Simulation summary

| Formula | Case | Functional | Remark | Solute binding energy relative to a substitutional site in bulk W, negative if bound [eV] |
|---|---|---|---|---|
| Si at the Σ13 (431)[-111] symmetric tilt grain boundary in bcc W | W substitutional site, 1.8 Å off the boundary plane, 1 solute/1.02 nm² | DFT (r2SCAN) | this method missed its lab check | -0.82 |